When tetragonal Ni5Co (P4/mmm, tetragonal) is calculated with r2SCAN+SOC, the density of states within about 0.2 eV of the Fermi level is 1.070 states/eV per atom, the largest spin moment on one atom is 1.916 μB and the largest orbital moment on one atom, in size is 0.068 μB. When a (100)-oriented tetragonal Pt2Sc2Mg surface (P4/mbm, tetragonal) (7.5 Å film) is calculated with DFT (PBEsol) (remark: doubtful), the density of states within about 0.2 eV of the Fermi level is 0.808 states/eV per atom. When the (110) surface of Fe4Pt4Ni (I4/mmm) (11.4 Å film) is calculated with HSE06 hybrid DFT (remark: doubtful: the run may have ended in a false, metastable or unconverged electronic or spin state), the density of states within about 0.2 eV of the Fermi level is 0.301 states/eV per atom, the spin polarisation near the Fermi level is -17.24 % and the largest spin moment on one atom is 3.521 μB. When a (100)-oriented tetragonal Cu4Ag surface (P4/nmm, tetragonal) (10.8 Å film) is calculated with HSE12s, the density of states within about 0.2 eV of the Fermi level is 0.234 states/eV per atom.